Computed values

[LDA] NbMoSe3Te (Pmn21), two-dimensional crystal, 3 layers thick: near-Fermi-level density of states (DOS, window half-width ≈ 0.2 eV) = 0.819 states/eV per atom